Simulation summary

We ran PBEsol ΔSCF on r²SCAN+rVV10 geometries on a Si atom (bonded to 4 O) of intact adsorbed Si(OEt)4 on dehydrated a-SiO2 (strained, exposed Si sites, 1.4 free OH nm⁻²) (coverage 0.69 per nm²) (remark: not checked against measurements; one small patch, and a learned potential made the glass; the surface is metastable, as it has a lower form; at best metastable, as a reacted form is lower) and found that its core-level Si 2p3/2 binding-energy shift (relative to Si bonded to 4 O in gaseous Si(OEt)4) is 1.43 eV.

We ran PBEsol ΔSCF on r²SCAN+rVV10 geometries on a Si atom (in I3Si; bonded to 3 I, and to Ti of the surface) of reacted SiI4 (split into I3Si (on Ti) and I (on Ti)) on bare (100) face of TiN (coverage 0.86 per nm²) (remark: not checked against measurements; other products may be lower) and found that its work-function-corrected Si 2p3/2 binding energy shift vs. Si with 4 bonded I neighbours in SiI4 vapour (Φ of the adsorbate-free surface added) is -4.73 eV.